DFT results

Q: What does r2SCAN ΔSCF on r2SCAN+rVV10 geometries give for a Si atom (in C2H7OSi; bonded to O and 2 C, and to O of the surface) of the adsorbed product of the step O-SiMe2(NMe2)* + H2O → O-SiMe2(OH)* + HNMe2 (earlier: SiMe2(NMe2)2 binds at O-H and loses NMe2 as HNMe2) on amorphous SiO2 with 4.1 OH per nm² (coverage 0.69 per nm²) (remark: not checked against measurements; one small patch, and a learned potential made the glass; the surface is metastable, as it has a lower form; the product may have lower forms)?
A: The Si 2p3/2 core-level shift relative to Si bonded to 2 N and 2 C in gas-phase SiMe2(NMe2)2 is 1.48 eV, the initial-state part of the Si 2p3/2 shift (relative to Si bonded to 2 N and 2 C in gaseous SiMe2(NMe2)2) is 1.68 eV and the final-state (screening) part of the Si 2p3/2 shift (relative to Si bonded to 2 N and 2 C in gaseous SiMe2(NMe2)2) is -0.20 eV.

Q: What does r2SCAN meta-GGA give for an O vacancy in amorphous Ga-Zn oxide (Ga:Zn = 1:5) (150-atom sample no. 1) (remark: a learned potential made the glass; not checked against measurements; the RPA puts such levels lower in energy; corrected for the glass's own relaxation)?
A: The energy separation EC − ET for the +2/0 transition between the lowest-energy sites of the two charge states is -0.31 eV.

Task: estimate the r2SCAN meta-GGA result for a substitutional yttrium atom (Y_Ge) in diamond-cubic germanium (lowest-energy configuration for each charge state) (remark: one charge would lose its carrier to a band).
Answer: (+1/-1) level relative to the valence band maximum -0.03 eV, pressure dependence of the (+1/-1) level above EV, d(ET − EV)/dP -10 meV/GPa and pressure coefficient of EC − ε(+1/-1) 57 meV/GPa

Task: estimate the rev-vdW-DF2 result for CH3C(CH2)NC(CH3)NC(CH2)CH3 adsorption on Ni-terminated δ-Ni2Si(100), axes ordered b < a < c.
Answer: adsorbate net charge from Bader charge analysis -0.86 e, adsorption-induced work function shift Δφ for a surface area of 1.57 nm² per adsorbate -1.03 eV and harmonic ν_max of the adsorbate 3113 cm^-1

Task: estimate the LAK on r2SCAN geometries result for an O atom (bonded to 2 In, 1 Ga and 1 Zn at 1.91 to 2.41 Å) in am-InGaZnO4 (defect-free quenched configuration #3) (remark: such values missed their lab check; a learned potential made the glass).
Answer: ¹⁷O quadrupole coupling C_Q (eQV_zz/h) -2.11 MHz

Q: What does HSE06 on r2SCAN+rVV10 geometries give for a free-standing (112) film of 6 cation layers cut from anatase (I41/amd) TiO2 (with 3 HF taken up on each face per 29 Å² cell) (remark: not checked against measurements; these methods wrongly put other TiO2 phases below rutile)?
A: The energy relative to bulk rutile (P42/mnm) and isolated HF at 0 K is -376.9 meV per cation and the energy of the parent bulk crystal relative to bulk rutile (P42/mnm) is -91.7 meV per cation.

Task: estimate the PBEsol ΔSCF on r2SCAN+rVV10 geometries result for a C atom (bonded to 2 H and 2 C) of intact adsorbed Si(nPr)Cl3 on clean (110) surface of molybdenum (at a coverage of 0.89/nm²) (remark: its lab check passed, but had no case like this; at best metastable, as a reacted form is lower).
Answer: C 1s BE (vs. EF, one-point calibration to experiment) 285.25 eV

Task: estimate the HSE06 ΔSCF on r2SCAN geometries result for an O atom (of a hydroxyl; neighbours In at 2.20 Å (which has 5 O), In at 2.21 Å (5 O), In at 2.62 Å (6 O); H at 0.995 Å; 1.0 Å from the defect) at interstitial H (charge +1; as a hydroxyl; nearest metals In at 2.6 Å, In at 2.7 Å, In at 2.8 Å, In at 2.9 Å and In at 3.1 Å) in am-In2O3 (remark: a learned potential made the glass; without the cell's charged background, about 0.2 eV higher per unit of positive charge).
Answer: O 1s binding energy relative to the average for oxygen in the defect-free film 1.51 eV

Task: estimate the RPBE//rev-vdW-DF2 result for scission of surface-bound SiH(CH3)3 into surface-bound SiH(CH3)2 and CH3 on Ru(0001) predosed with Si to 11.8 atoms/nm² (A = 1.02 nm²) (remark: the barrier may be too high, as the path starts above the reactants' lowest state; counts from the reactant's rearranged layer; the top may be too high, as its layer is in a higher form than the reactant's).
Answer: transition-state energy referenced to the vapour-phase reactant 1.86 eV

Q: What does rev-vdW-DF2 give for the CH3(ads) layer on hex-MoSi2(10-11) (Si-term.) (A = 1.07 nm²) (remark: not checked against measurements)?
A: The average chemisorption or physisorption energy per adsorbate at 0.9 per nm², negative if bound is -2.48 eV, the average chemisorption or physisorption energy per adsorbate at 2.8 per nm², negative if bound is -2.42 eV, the average chemisorption or physisorption energy per adsorbate at 3.7 per nm², negative if bound is -2.39 eV and the average chemisorption or physisorption energy per adsorbate at 5.6 per nm², negative if bound is -2.34 eV.

Q: What does r2SCAN-D4//ωB97X-D3(BJ) give for gaseous GeMeI (name: iodo(methyl)germanium) (remark: not checked against measurements)?
A: The vertical IP is 8.50 eV, the adiabatic ionisation potential (AIP) is 8.27 eV and the adiabatic EA is 1.39 eV.

Q: What does rev-vdW-DF2 give for CN adsorbed on the Rh(211) surface (remark: this method missed its lab check)?
A: The formation energy referenced to gas-phase CH4, NH3 and H2 is 1.18 eV.

Task: estimate the r2SCAN on r2SCAN+rVV10 geometries result for an F atom (in C2HF3O2; bonded to C; one of 3 alike) of reacted CF3COOH (inserted into a surface Si-Si bond) on Si(100)-(2×1), with one H on each dimer atom (coverage 0.85 per nm²) (remark: other products may be lower).
Answer: ground-state partial charge on F from Bader analysis -0.66 e, Q_Bader of F (final state, incl. core-hole charge) 0.07 e, Bader electrons gained by the adsorbate upon core-hole creation (overestimates the charge transfer) 0.20 and range of initial-state F 1s core-level shifts among like atoms (max − min) 0.06 eV

Task: estimate the r2SCAN meta-GGA result for an O atom (bonded to 3 Ga; 2.62 Å from the defect) at an O vacancy (charge +2; the missing O was bonded to 3 Ga; nearest metals Ga at 1.9 Å, Ga at 2.1 Å, Ga at 2.3 Å, Ga at 3.0 Å and Ga at 3.1 Å) in amorphous Ga2O3 (remark: not checked against measurements; a learned potential made the glass; includes a lasting rearrangement of the glass; without the cell's charged background, about 0.2 eV higher per unit of positive charge; with the core hole its sign may differ).
Answer: initial-state O 1s core-level shift (CLS) from the mean O binding energy in the defect-free film -0.19 eV and initial-state O 1s core-level binding energy shift relative to the same atom in the defect-free structure 0.07 eV

Q: What does RPBE give for HCl on unpassivated NiSi(010) in Pnma notation (short axis = b) (coverage 0.89 per nm², reacted: split into Cl (on Si) and H (on Si), 1 Cl-H bond opened) (remark: not checked against measurements; the thin slab distorts; the surface is metastable, as it has a lower form; other products may be lower)?
A: The reactive chemisorption energy, gas-phase reference (negative = exothermic) is -1.68 eV.

Task: estimate the r2SCAN + spin-orbit coupling + Boltzmann transport with a constant mean free path result for orthorhombic Ba7Al4Ge9 (space group Fmm2, no. 42) (geometry optimized at the r²SCAN level, axis convention c < a < b) (remark: the same calculation in r2SCAN missed its lab check; so anisotropic that a polycrystal's value can lie far from the mean).
Answer: Hall carrier density at 295 K from the absolute value of the average Hall coefficient 1.22 ×10²² cm⁻³ and Hall mobility at 295 K normalized to a 1 nm mean free path 0.815 cm²/Vs

Q: What does ωB97M-V//r2SCAN+rVV10 give for AlMe3 adsorbed on chlorinated α-Al2O3(0001), with 5.1 terminal Cl and 5.1 bridging OH per nm² (coverage 0.73 per nm², intact) (remark: not checked against measurements; at best metastable, as a reacted form is lower in r2SCAN+rVV10)?
A: The adsorption energy with respect to half a free trimethylaluminum dimer is -0.08 eV.

Q: What does LAK ΔSCF on r2SCAN geometries give for a-In-Ga-O (cation ratio In:Ga = 1:1) (defect-free quenched configuration #4) (remark: such values missed their lab check; a learned potential made the glass)?
A: The Δ[EB(O 1s) − EB(In 3d)] (mean binding energies, relative to crystalline In2O3) is 0.11 eV and the change in the average O 1s − Ga 2p binding energy difference relative to crystalline β-Ga2O3 is -0.25 eV.

Q: What does r2SCAN meta-GGA give for slip by 1/3[2-1-10] on (0001) in SiC (space group P63mc) (4H polytype, in the shuffle set, with 2×10²⁰ free holes per cm³) (remark: not checked against measurements)?
A: The unstable stacking fault energy γ_usf with in-plane relaxation also allowed is 3993 mJ/m² and the position of the unstable stacking fault as a fraction of the slip vector (normal and lateral relaxation) is 0.5.

Q: What does CCSD(T)//ωB97X-D3(BJ) give for gaseous InMe(NH2)2 (name: diamido(methyl)indium) (remark: not checked against measurements)?
A: The vertical IP is 8.77 eV, the adiabatic EA is 0.32 eV and the vertical detachment energy of the anion is 1.05 eV.

Q: What does r2SCAN ΔSCF on r2SCAN+rVV10 geometries give for a C atom (bonded to 3 H and C) of intact adsorbed BuSH on hydroxylated monoclinic HfO2(-111), with 2.3 terminal OH and 2.3 bridging OH per nm² (coverage 0.76 per nm²) (remark: its lab check passed, but had no case like this)?
A: The C 1s core ionization energy (relative to the vacuum level of the surface with no adsorbate, calibrated using one experimental peak) is 289.61 eV.

Task: estimate the HSE06 on r2SCAN+rVV10 geometries result for Ga-for-Zr substitution at the (010)-plane 180° ferroelectric domain wall in o-phase (Pca2_1) ZrO2 (sign-flipped tetragonal distortion, zero polar-layer shift, Pbca-like at the wall, q = -1, defect at x = 0, y = 0, z = 0 of the nonpolar parent cell, areal density 1/(54 Å²) on the wall, wall migration with oxygen passing through the plane of cations) (remark: not checked against measurements).
Answer: domain-wall motion barrier without the defect, for the same wall area 0.768 eV

Task: estimate the PBEsol (partly with r2SCAN force constants) + T-matrix and Boltzmann transport result for Er incorporated on the In sublattice in InP (neutral, 1e20 defects/cm³) (remark: the same calculation in r2SCAN missed its lab check).
Answer: relative reduction in κph (300 K) 60 % and defect-induced thermal resistivity at 300 K 29 m K/kW

Q: What does scalar-relativistic ωB97M-V give for an isolated pair of neutral Cr and Sb atoms (lowest electronic state found, relative to the separate atoms) (remark: not checked against measurements)?
A: The interatomic potential energy U(r) at r = 1.3 Å is 47.88 eV, the interatomic potential energy U(r) at r = 1.4 Å is 31.66 eV, the interatomic potential energy U(r) at r = 1.5 Å is 20.70 eV, the interatomic potential energy U(r) at r = 1.6 Å is 13.31 eV, the interatomic potential energy U(r) at r = 1.8 Å is 4.793 eV and the interatomic potential energy U(r) at r = 2 Å is 0.863 eV.

Q: What does r2SCAN meta-GGA give for polar orthorhombic HfO2 (space group 29) with cation-site B at 6.25% and compensating O vacancies on 1.56% of the O sublattice (at zero stress, single quasirandom Hf30B2O63 supercell without domain walls, tensor axes: 1 long axis, 3 along P (P = 0 in fluorite)) (remark: not checked against measurements)?
A: The piezoelectric coefficient d33 is -1.7 pm/V, the piezoelectric coefficient d31 is -3.7 pm/V, the piezoelectric coefficient d32 is -2.2 pm/V, the piezoelectric coefficient d15 is -1.8 pm/V, the piezoelectric coefficient d24 is 5.9 pm/V and the effective thin-film piezoelectric constant d33,f, clamped in plane, along c is -3.34 pm/V.

Q: What does B2GP-PLYP-D3(BJ)//ωB97X-D3(BJ) give for the gas-phase dissociative ionization e⁻ + SiPh(OMe)2 → SiPh(OMe) + OCH3⁺ (rearranged) + 2 e⁻ (remark: not checked against measurements)?
A: The thermochemical onset at 0 K is 10.43 eV.

Task: estimate the r2SCAN+rVV10 result for the etch step (*N)3Si(NH2) + HF(g) + NH3(g) → (*N)2SiF(NH2) + *NH + NH3(g) (HF breaking the Si-N back bond, with NH3 as the proton's relay) on amorphous Si3N4 surface terminated with 4.3 NH2 and 4.3 NH per nm² (initial d(Si-N) = 1.72, 1.75, 1.77, 1.77 Å at the reacting Si, 1.77 Å bond broken, cell area 1.16 nm²) (remark: its edge-sharing tetrahedra may be unusually reactive; one patch of a glass that a learned potential made; one site of one small amorphous model; the surface is metastable, as it has a lower form).
Answer: vacuum-aligned highest occupied level of the product slab, free of gaseous products -4.70 eV, vacuum-aligned lowest unoccupied level of the product slab, free of gaseous products -0.81 eV and change in outward dipole moment per cell after the reaction step and removal of any gaseous product, relative to the surface before the step -0.14 e Å

Task: estimate the r2SCAN + spin-orbit coupling result for tetragonal CaPb (space group P4/mmm, no. 123) (r²SCAN geometry) (remark: the lattice has imaginary phonons at 295 K in one or more functionals).
Answer: Sharvin conductance per unit area through the (001) plane 0.188 ×10¹⁵ S/m², Sharvin conductance per unit area through the (100) plane 0.451 ×10¹⁵ S/m², Sharvin conductance per unit area through the (110) plane 0.534 ×10¹⁵ S/m², Sharvin conductance per unit area through the (101) plane 0.402 ×10¹⁵ S/m² and Sharvin conductance per unit area through the (111) plane 0.498 ×10¹⁵ S/m²

Task: estimate the scalar-relativistic r2SCAN result for the Ar + Zr system (two neutral atoms in free space) (lowest-energy state found, with respect to the isolated atoms) (remark: not checked against measurements; r2SCAN's free Zr atom has a configuration that isn't the lowest in CCSD(T)).
Answer: interatomic potential energy U(r) at r = 1 Å 132.6 eV, interatomic potential energy U(r) at r = 1.1 Å 89.48 eV, interatomic potential energy U(r) at r = 1.2 Å 60.94 eV, interatomic potential energy U(r) at r = 1.3 Å 41.77 eV, interatomic potential energy U(r) at r = 1.4 Å 28.96 eV and interatomic potential energy U(r) at r = 1.5 Å 20.19 eV

Task: estimate the r2SCAN+rVV10 with PBEsol's Born charges and ε∞ result for scandium-doped TiO2 anatase (2 Sc in place of titanium and 1 vacant oxygen site in 24 formula units) (lowest arrangement found, stress-free, space group Pmm2, the ideal anatase cell's axes a ≤ b, single domain at 0 K and fixed strain) (remark: this method missed its lab check).
Answer: dielectric constant along a between fields of ±1 MV/cm 58.4, P_ind along a at 1 MV/cm 5.09 μC/cm² and energy stored per unit volume at 1 MV/cm in the a direction 2.49 J/cm³

Q: What does r2SCAN + a Boltzmann size-effect model give for orthorhombic zirconium disilicide (ZrSi2) (space group Cmcm, no. 63) (monocrystalline with (100) top facet, current flow along [001], zero surface specularity) (remark: not checked against measurements; its bulk resistivity comes from a calculation that missed its lab check)?
A: The resistivity of a 5 nm wide square wire at 295 K is 43.5 μΩ-cm, the resistivity of a 10 nm wide square wire at 295 K is 27.9 μΩ-cm and the resistivity of a 20 nm wide square wire at 295 K is 19.9 μΩ-cm.

Task: estimate the a collision-limit estimate on ωB97M(2)//PBE0-D3(BJ) result for the gas-phase reaction Ge(GeH3)Cl3 → GeCl3 + GeH3 (remark: not checked against measurements).
Answer: upper bound on log10(k∞/s⁻¹) at 200 °C -13.1, upper bound on log10(k∞/s⁻¹) at 300 °C -7.6 and upper bound on log10(k∞/s⁻¹) at 400 °C -3.7